Al solute at the (21-31) twin boundary in hexagonal close-packed Ru (areal solute density 1/0.93 nm⁻²) was studied in r2SCAN (remark: this method missed its lab check), where its min E_seg vs. substitutional solute in bulk Ru (E_seg < 0: segregation favored) equals -0.59 eV.